DFT results

Task: estimate the HSE result for Fe9Al2In [P-3m1].
Answer: theoretical band gap 0.0 eV

Q: What does mBJ give for NaCaIrH₆ [No. 129]?
A: The theoretical band gap is 4.1 eV.